W3Te4 (P63/m), -1.5% strain applied along the [1-100] axis by r2SCAN => lowest optical phonon at the zone centre (negative if imaginary) 47.21 cm⁻¹
In2Al5As6Sb (R3m), (0001) in-plane biaxial strain of -0.75% by MACE-MPA-0+D3(BJ) (machine-learned potential) => lowest optical phonon at the zone centre (negative if imaginary) 26.53 cm⁻¹